Simulation summary

low-cristobalite SiO2(101) carrying 4.9 single silanol (≡Si–OH) sites per nm², etch step (*O)3SiF + COF2(g) → (*O)2SiF2 + *OCOF (COF2 breaking the Si-O back bond), 1.63 nm² cell
functional: r2SCAN+rVV10
bond length d_Si–F in the product for the bond formed in the reaction: 1.57 Å
bond length d_O–C in the product for the bond formed in the reaction: 1.33 Å